Within DFT-PBEsol, PtNi3 (space group I4/mmm) is found to have a transverse wave speed cT in a polycrystalline solid of 2.805 km/s and a Debye temperature (elastic) of 411.9 K.

Cu4Al (space group I4/m) was studied in DFT-PBEsol, where its formation energy per atom equals -0.16 eV atom⁻¹.

Ti6O (space group P-31m) (ε_[0001] = +2%, uniaxial) was studied in PBEsol+DMFT, where its largest long-lived d-shell local moment in the paramagnetic state equals 0.127 Bohr magnetons, its largest unscreened (instantaneous) d-shell local moment equals 1.651 Bohr magnetons and its quasiparticle mass renormalisation equals 1.257.

Mn4Pt5 (space group I4/mmm) was studied in DFT-PBEsol (remark: not the ground state), where its net magnetization equals 1.79 Bohr magnetons per atom.